Calculated properties

hexagonal gallium mononitride, Li–Mg complex (Li_Ga–Mg_Ga), charge -1, spin 1, about Cs symmetry, nucleus: Ga with 4 N at 1.90 to 1.96 Å, 3.93 Å from the atom with the most spin, mean of 2 alike
functional: r2SCAN on HSE06 geometries
⁶⁹Ga quadrupolar coupling constant CQ: 17.3 MHz
atomic spin population (Voronoi partitioning): -0.007 electrons